| Formula | Theory | Remark | Result |
|---|---|---|---|
| interface of AlAs with ZnSe on a (110) GaAs0.5P0.5 substrate | HSE06 + spin-orbit coupling | this method failed a lab check: barrier for electrons | conduction band offset of the second layer with respect to the first layer 0.0933 eV |
| interface of AlSb with AlGaSb (Al fraction 0.4375) on a (110) InAs substrate | HSE06 + spin-orbit coupling | - | conduction band offset of the second layer with respect to the first layer -0.0458 eV; valence band offset of the first layer with respect to the second layer -0.241 eV; calculated bandgap of the first layer 1.36 eV; calculated bandgap of the second layer 1.07 eV |